Relaxed structures from a DFT study of an N dangling bond (backed by three Ga) near the interface of Si3N4 on GaN(1-100)

They can include metastable forms and reference structures, such as a clean host or a free molecule. Learned potentials proposed many of the starting structures, and made any amorphous part.

A periodic cell (Ga160H35N300Si100, net moment 1 μB), relaxed in HSE06:
595
Lattice="12.7344 10.3688 0 -12.7344 10.3688 0 -0.7444 -0.0573 24.4299" pbc="T T T"
H -5.026 9.905 -0.002
Ga -1.794 2.437 0.527
N 4.558 4.468 0.528
Ga -8.051 12.789 0.456
Ga -1.794 12.808 0.529
Ga 4.685 12.787 0.453
Ga -4.949 12.962 0.455
Ga 7.786 12.96 0.453
N 4.56 14.837 0.527
N -11.307 9.607 0.616
N 1.428 9.607 0.617
Ga 1.465 2.527 0.661
N -5.042 4.606 0.7
N 1.294 4.575 0.698
N -1.89 9.69 0.693
N 10.845 9.691 0.689
Ga 1.467 12.896 0.661
N 1.294 14.944 0.697
N -5.044 14.977 0.699
N -1.906 4.456 0.751
N -1.906 14.826 0.75
Ga -8.181 7.748 0.931
Ga -1.898 7.725 0.932
Ga 1.28 7.686 0.913
Ga 4.553 7.749 0.934
N -8 9.688 0.856
N 4.734 9.689 0.855
Ga -1.899 18.095 0.929
Ga 1.279 18.054 0.911
Ga -5.02 7.71 0.967
Ga 7.713 7.71 0.964
N -4.966 9.649 0.982
N 7.769 9.649 0.98
Ga -0.193 10.334 1.52
Ga 12.541 10.334 1.519
N -3.396 12.317 1.542
N 9.338 12.316 1.541
N -0.193 1.919 1.553
Ga 2.953 5.133 1.579
Ga -9.704 10.338 1.638
Ga 3.031 10.338 1.639
N -9.641 12.298 1.599
N -0.19 12.288 1.554
N 3.096 12.298 1.599
N -6.481 12.357 1.579
N 6.254 12.357 1.578
Ga 2.954 15.502 1.577
Ga -3.455 5.135 1.74
Ga -0.291 5.143 1.693
Ga 6.103 5.126 1.687
Ga -3.38 10.379 1.737
Ga 9.355 10.378 1.734
Ga -3.456 15.505 1.739
Ga -0.291 15.512 1.692
Ga 6.104 15.494 1.686
N -6.632 7.061 1.838
N -0.318 7.102 1.848
N 2.914 7.084 1.755
N 6.103 7.062 1.839
Ga -6.514 10.421 1.795
Ga 6.221 10.42 1.794
N -0.319 17.471 1.846
N 2.914 17.453 1.752
N -3.451 7.074 1.879
N -3.451 17.444 1.877
Ga -0.214 2.539 3.433
Ga 3.022 2.557 3.446
N 2.97 4.512 3.441
N -0.207 9.717 3.421
Ga -3.395 12.923 3.445
Ga -0.211 12.908 3.433
Ga 3.023 12.926 3.446
Ga 9.339 12.922 3.444
N 2.971 14.88 3.44
N -0.208 20.086 3.42
N -3.429 4.493 3.547
N -0.243 4.491 3.511
N -9.758 9.697 3.472
N 2.977 9.697 3.473
Ga -6.553 12.938 3.457
Ga 6.181 12.936 3.455
N -6.607 14.877 3.51
N -3.428 14.864 3.546
N -0.242 14.86 3.51
N 6.128 14.876 3.509
Ga -6.606 7.749 3.62
Ga -3.422 7.749 3.648
Ga 2.938 7.732 3.572
Ga 6.129 7.747 3.622
Ga 9.312 7.749 3.648
Ga -0.256 7.758 3.62
N -6.567 9.712 3.587
N -3.378 9.713 3.553
N 6.167 9.711 3.586
N 9.356 9.713 3.551
Ga -0.256 18.127 3.618
Ga 2.938 18.102 3.569
N -1.798 1.924 4.39
N 1.397 1.93 4.364
Ga 1.371 5.137 4.404
Ga 4.535 5.151 4.433
Ga -11.358 10.345 4.38
Ga -8.182 10.347 4.442
Ga -1.771 10.345 4.422
Ga 1.377 10.345 4.381
Ga 4.553 10.345 4.442
Ga 10.963 10.344 4.423
N -8.144 12.298 4.408
N -4.972 12.3 4.409
N -1.795 12.293 4.387
N 1.4 12.299 4.367
N 4.592 12.297 4.409
N 7.761 12.298 4.41
Ga 1.371 15.506 4.403
Ga 4.535 15.52 4.429
Ga -5.018 5.15 4.461
Ga -1.824 5.138 4.46
N -8.211 7.105 4.492
N -5.022 7.101 4.526
N -1.831 7.095 4.532
N 1.352 7.097 4.482
N 4.523 7.105 4.495
N 7.713 7.102 4.528
Ga 7.763 10.349 4.471
Ga -4.971 10.352 4.472
Ga -5.018 15.519 4.463
Ga -1.823 15.509 4.46
N -1.831 17.465 4.532
N 1.353 17.465 4.479
Ga 1.385 2.556 6.231
N -11.359 9.698 6.226
N 1.375 9.698 6.228
Ga 1.388 12.924 6.234
Ga -1.799 2.549 6.257
N -5.011 4.508 6.29
N -1.822 4.499 6.294
N 1.379 4.509 6.252
N 4.551 4.518 6.271
Ga -8.195 7.75 6.316
Ga -5.013 7.746 6.34
Ga -1.827 7.736 6.343
Ga 1.363 7.737 6.304
Ga 4.54 7.746 6.321
Ga 7.721 7.743 6.344
N -8.19 9.705 6.268
N -4.981 9.7 6.284
N -1.781 9.694 6.261
N 4.544 9.704 6.269
N 7.753 9.699 6.285
N 10.954 9.695 6.262
Ga -8.162 12.934 6.263
Ga -4.984 12.931 6.27
Ga -1.796 12.92 6.253
Ga 4.573 12.933 6.26
Ga 7.75 12.929 6.268
N -5.01 14.88 6.291
N -1.819 14.87 6.293
N 1.382 14.877 6.252
N 4.552 14.885 6.269
Ga -1.826 18.104 6.344
Ga 1.364 18.108 6.302
N -0.198 1.915 7.185
Ga -3.421 5.134 7.222
Ga -0.214 5.13 7.195
Ga 2.964 5.149 7.205
N -6.608 7.107 7.239
N -3.427 7.088 7.242
N -0.226 7.087 7.221
N 2.948 7.105 7.223
N 6.126 7.108 7.245
Ga -12.927 10.329 7.188
Ga -9.784 10.346 7.176
Ga -3.379 10.336 7.171
Ga -0.194 10.329 7.187
Ga 2.951 10.341 7.177
Ga 6.149 10.346 7.166
Ga 9.355 10.331 7.173
Ga -6.585 10.354 7.166
N -9.767 12.3 7.174
N -6.576 12.306 7.202
N -3.381 12.289 7.183
N -0.195 12.284 7.186
N 2.974 12.297 7.183
N 6.157 12.302 7.206
N 9.346 12.286 7.192
Ga -6.597 15.519 7.226
Ga -3.42 15.506 7.224
Ga -0.213 15.5 7.195
Ga 2.965 15.518 7.202
Ga 6.137 15.522 7.218
N -3.425 17.461 7.246
N -0.222 17.457 7.22
N 2.95 17.472 7.219
Ga -3.387 2.541 9.047
Ga -0.189 2.529 9.049
N -0.211 4.482 9.032
N 2.979 4.53 9.049
Ga -0.243 7.719 9.043
Ga 2.951 7.746 9.049
Ga -9.782 7.752 9.041
N -9.774 9.705 9.006
N -6.581 9.716 8.975
N -3.387 9.673 8.98
N -0.183 9.676 9.026
N 2.958 9.704 9.009
N 6.15 9.716 8.976
N 9.348 9.675 8.984
Ga -9.754 12.947 9.027
Ga -3.385 12.919 9.042
Ga -0.189 12.901 9.048
Ga 2.982 12.944 9.03
N -0.206 14.852 9.031
N 2.983 14.893 9.048
Ga -0.239 18.09 9.045
N -0.179 20.047 9.025
N -3.439 4.491 9.062
Ga -3.45 7.722 9.07
Ga -6.606 7.765 9.065
Ga 6.13 7.758 9.078
Ga -6.571 12.946 9.075
Ga 6.162 12.948 9.062
N -6.588 14.896 9.061
N -3.434 14.869 9.06
N 6.144 14.891 9.056
Ga -3.448 18.087 9.079
Ga -1.823 5.086 9.946
N -1.848 7.042 9.941
Ga -1.8 10.288 9.903
Ga 7.757 10.337 9.872
Ga 10.938 10.283 9.91
Ga -8.167 10.408 9.871
Ga -4.978 10.358 9.866
Ga 4.565 10.389 9.872
Ga -1.822 15.462 9.947
N -1.839 17.416 9.942
N 1.356 17.458 9.949
N -1.786 1.871 9.969
N 1.415 1.906 9.992
Ga -5.026 5.138 10.032
Ga 1.379 5.125 9.963
Ga 4.577 5.159 10.018
N -8.2 7.113 9.972
N -5.042 7.089 10.025
N 1.345 7.088 9.951
N 4.531 7.119 9.984
N 7.695 7.101 10.037
Ga -11.331 10.32 9.992
Ga 1.398 10.318 9.99
N -1.78 12.241 9.968
N -4.951 12.31 9.969
N 1.42 12.273 9.992
N 4.553 12.35 10.005
N 7.762 12.303 9.991
N -8.197 12.355 9.98
Ga -5.025 15.514 10.043
Ga 1.38 15.499 9.96
Ga 4.575 15.532 10.008
N -4.975 9.663 11.632
N 7.76 9.674 11.639
N -8.115 9.757 11.636
N 4.609 9.768 11.645
N -1.795 9.584 11.695
N 10.953 9.586 11.693
Ga -1.753 2.449 11.826
Ga 1.475 2.518 11.839
N -1.831 4.396 11.754
N 1.403 4.468 11.787
Ga -1.91 7.643 11.756
Ga 1.291 7.731 11.754
Ga -8.253 7.818 11.762
Ga 4.485 7.805 11.787
Ga -1.767 12.832 11.822
Ga 1.46 12.894 11.834
N -1.829 14.772 11.753
N 1.41 14.839 11.785
Ga -1.896 18.01 11.765
Ga 1.304 18.105 11.754
N -5.077 4.529 11.898
N 4.609 4.615 11.88
Ga 7.648 7.747 11.899
Ga -5.099 7.75 11.862
N -11.292 9.691 11.857
N 1.428 9.689 11.854
Ga 7.797 12.942 11.852
Ga -8.099 13.018 11.903
Ga -5.009 12.956 11.881
Ga 4.562 13.024 11.869
N -5.071 14.924 11.902
N 4.607 14.972 11.877
Ga 6.224 10.399 12.542
Ga -6.509 10.501 12.514
N -0.324 6.968 12.647
Ga 9.36 10.135 12.62
Ga -3.392 10.176 12.573
N -6.559 12.331 12.632
N 6.172 12.323 12.643
N -0.291 17.334 12.636
Ga -0.231 4.962 12.71
N 2.843 7.093 12.707
Ga -12.953 10.25 12.748
Ga -0.226 10.263 12.739
Ga -0.233 15.334 12.707
N 2.866 17.473 12.708
N -0.093 1.857 12.756
Ga -3.406 4.929 12.777
Ga 2.955 5.152 12.759
N -3.476 6.925 12.77
Ga -9.573 10.338 12.759
Ga 3.136 10.322 12.77
N -3.344 12.104 12.795
N 9.383 12.098 12.787
N -0.096 12.231 12.751
Ga -3.406 15.322 12.781
Ga 2.946 15.534 12.763
N -3.458 17.309 12.767
N -6.732 7.328 12.914
N 5.998 7.364 12.941
Ga -6.616 5.263 13.028
N -9.706 12.288 12.984
N 3.032 12.289 12.982
Ga -6.61 15.623 13.047
H 6.165 12.496 13.648
N -8.83 9.157 14.139
N 3.837 9.152 14.145
H -0.755 9.909 14.136
H -0.754 20.239 14.14
Si -10.036 7.992 14.23
Si 2.664 7.969 14.23
N -3.851 9.179 14.19
N 8.965 9.194 14.209
Si -0.325 7.476 14.294
Si -7.246 8.463 14.304
Si 5.454 8.541 14.349
N -6.234 9.836 14.296
Si -0.283 17.797 14.3
N -3.439 3.872 14.371
N -0.3 4.059 14.358
N 3.176 4.342 14.415
Si -3.494 7.476 14.435
N 6.368 9.961 14.369
N -3.422 14.256 14.372
N -0.3 14.424 14.352
N 3.174 14.712 14.413
Si -3.45 17.907 14.442
Si -3.151 2.18 14.506
Si -0.098 2.393 14.461
Si -3.142 12.572 14.503
Si -0.1 12.764 14.458
N 1.053 8.459 14.617
Si -9.814 13.026 14.646
Si 2.91 13.029 14.649
N 1.083 18.822 14.613
N -1.899 7.706 14.946
N 6.02 15.344 14.986
N -6.712 15.371 15.002
N -1.843 17.879 14.958
N -1.564 1.783 15.119
N -1.56 12.161 15.127
Si 7.873 10.033 15.183
Si -4.848 10.081 15.261
N 1.401 2.154 15.4
N 0.182 6.345 15.447
N 1.4 12.519 15.398
N 0.3 16.667 15.428
H -1.551 0.865 15.544
Si 4.484 4.412 15.525
N -4.321 6.302 15.493
Si 4.473 14.783 15.527
N -4.311 16.693 15.492
H -1.547 11.255 15.576
N 8.586 11.59 15.626
N 2.844 7.124 15.691
N -4.108 11.589 15.654
N 2.897 17.528 15.692
N -7.131 7.559 15.752
N 5.56 7.574 15.755
N -8.479 13.024 15.824
N 4.264 13.02 15.812
Si -3.56 4.655 15.861
Si -0.382 4.84 15.852
Si -3.553 15.058 15.853
Si -0.358 15.205 15.851
H -1.786 17.656 15.944
Si -5.986 6.263 16.038
Si 6.753 6.307 16.031
H -1.836 7.624 15.957
Si 1.248 7.454 16.096
Si 1.292 17.825 16.094
H -5.397 13.874 16.428
N -1.976 4.852 16.515
N 7.683 9.04 16.544
H 7.318 13.87 16.46
N -1.955 15.231 16.515
N -5.021 9.07 16.589
Si -8.523 7.119 16.697
Si 4.177 7.108 16.685
H -5.959 8.684 16.652
H 6.708 8.79 16.676
N -4.491 3.547 16.883
N -10.508 10.485 16.904
N 2.217 10.484 16.907
N -4.48 13.925 16.872
N 4.26 5.37 16.987
N 4.275 15.743 16.983
Si 1.616 1.764 17.138
H 1.573 4.876 17.106
Si 1.613 12.131 17.143
H 1.576 15.242 17.124
N 0.628 4.526 17.231
N 0.639 14.873 17.237
Si 8.649 12.238 17.296
Si -4.074 12.267 17.322
Si -8.324 12.621 17.48
Si 4.413 12.61 17.477
N 0.787 8.032 17.577
H 9.898 9.774 17.587
N 0.797 18.399 17.568
H -2.83 9.795 17.662
N -6.123 6.249 17.896
N 6.608 6.26 17.894
Si 8.52 9.462 17.947
Si -11.697 9.728 17.862
Si 1.032 9.729 17.869
N -0.691 20.322 17.945
Si -4.21 9.486 18.01
N -0.697 9.953 17.952
N -7.958 10.979 18.033
N 4.773 10.973 18.034
Si -1.881 5.349 18.122
N -8.88 8.105 18.079
N 3.829 8.1 18.07
Si -9.306 9.85 18.103
Si 3.423 9.845 18.102
N 2.84 12.896 18.144
Si -1.87 15.715 18.125
Si 5.369 5.096 18.249
N -9.899 12.896 18.151
N -7.12 13.665 18.245
N 5.617 13.657 18.238
N 0.232 2.008 18.266
N -2.64 2.113 18.279
N -1.838 7.044 18.309
N 7.73 11.032 18.3
N -5.001 11.06 18.327
N 0.234 12.372 18.278
N -2.63 12.493 18.295
Si 5.371 15.454 18.256
N -1.829 17.409 18.311
Si -0.657 8.217 18.482
Si -0.652 18.587 18.468
Si -1.234 1.053 18.708
Si 0.365 3.709 18.718
Si -1.233 11.423 18.722
Si 0.369 14.074 18.728
H 2.334 6.189 18.86
H 2.347 16.561 18.851
N -3.406 5.134 18.975
N -4.285 8.072 18.982
N 8.452 8.074 18.961
Si 6.202 10.644 19.026
Si -6.539 10.658 19.033
N -3.399 15.503 18.975
N -1.167 4.224 19.232
N -10.643 9.848 19.241
N 2.087 9.852 19.245
N -1.157 14.598 19.246
Si -5.891 7.507 19.284
Si 6.848 7.506 19.271
Si -2.776 3.519 19.408
Si -3.203 6.838 19.401
Si 3.417 7.004 19.407
N -6.695 9.014 19.406
N 6.03 9.004 19.399
Si -2.767 13.899 19.424
Si -3.201 17.213 19.39
Si 3.426 17.373 19.41
N 4.768 5.866 19.707
N 4.774 16.229 19.71
Si 2.748 2.896 19.866
N 1.558 4.179 19.917
H -5.23 4.353 19.896
Si -6.95 13.148 19.912
Si 5.793 13.138 19.906
Si 2.754 13.261 19.864
N 1.568 14.547 19.918
H -5.23 14.718 19.894
N -0.149 8.371 20.086
H 5.343 8.933 20.144
N -0.146 18.742 20.076
H -7.377 8.947 20.156
N -1.69 10.829 20.37
N 11.05 10.833 20.361
Si -11.251 8.927 20.52
Si 1.483 8.93 20.525
N 6.015 11.544 20.508
N -6.734 11.551 20.515
N 4.312 13.642 20.498
N -8.431 13.651 20.506
N -5.78 14.211 20.589
N 6.952 14.211 20.587
N -9.916 7.829 20.811
N 2.816 7.832 20.81
N -3.289 2.831 20.929
N -3.284 13.205 20.94
H -0.668 3.356 20.952
N -2.759 6.884 21.016
N -5.865 7.232 21.011
N 6.88 7.231 21.002
N -10.628 12.189 21.006
N 2.113 12.189 21.007
H -0.667 13.729 20.964
N -2.763 17.258 21.009
Si 4.773 4.814 21.111
Si 4.78 15.169 21.113
H -2.052 6.178 21.229
Si -0.864 9.508 21.174
H -2.055 16.552 21.219
Si -0.862 19.879 21.165
H -5.804 6.27 21.304
H 6.987 6.272 21.292
H -9.967 11.528 21.386
H 2.774 11.529 21.389
Si 1.743 4.985 21.467
Si 1.748 15.35 21.469
Si -2.119 1.711 21.555
N -0.644 2.542 21.555
Si -2.118 12.08 21.562
N -0.64 12.904 21.552
N -12.042 9.776 21.81
N 0.691 9.781 21.813
N 3.344 5.235 21.877
Si -4.716 13.605 21.881
Si 8.02 13.603 21.878
N 3.351 15.585 21.878
Si 0.948 2.324 22.153
Si 0.952 12.69 22.153
Si -6.853 11.384 22.304
Si 5.885 11.379 22.299
N 1.155 6.39 22.363
Si -2.959 7.825 22.393
Si -5.8 8.269 22.45
Si 6.936 8.267 22.442
N 1.162 16.756 22.363
Si -2.959 18.197 22.387
H -1.17 3.91 22.472
Si 2.622 7.44 22.499
N -1.764 9.057 22.533
H -1.172 14.278 22.477
Si 2.62 17.815 22.502
N -1.764 19.429 22.525
N -4.224 9.031 22.649
N 8.511 9.033 22.648
N 1.211 3.921 22.663
N -6.994 9.593 22.676
N 5.741 9.59 22.671
N 1.208 14.288 22.662
N -7.161 15.223 22.683
N 5.579 15.221 22.684
N -4.288 4.601 22.859
N -1.284 4.851 22.866
N -5.622 12.476 22.909
N 7.114 12.474 22.907
N -4.291 14.973 22.859
N -1.285 15.22 22.865
N -10.048 9.18 23.105
N 2.687 9.178 23.104
N -2.601 11.688 23.197
N 10.132 11.69 23.192
N -8.309 11.624 23.307
N 4.429 11.622 23.303
Si 0.328 5.197 23.432
Si 4.069 5.295 23.434
Si -2.904 10.019 23.388
Si 9.83 10.021 23.383
Si -11.52 10.078 23.384
Si 1.218 10.078 23.386
Si 0.328 15.566 23.431
Si 4.073 15.663 23.433
Si -5.741 5.332 23.526
Si -8.552 9.921 23.534
Si 4.183 9.919 23.531
Si -5.745 15.703 23.524
N 1.015 1.387 23.561
Si -2.785 5.156 23.583
N 6.891 7.031 23.647
N 1.022 11.756 23.563
Si -2.786 15.528 23.581
N -2.851 6.818 23.737
N -8.991 6.925 23.68
N 3.741 6.925 23.685
N -5.843 7.029 23.65
N -2.848 17.19 23.732
H 0.004 6.81 24.088
H 0.003 17.178 24.086
H 6.965 9.847 24.425
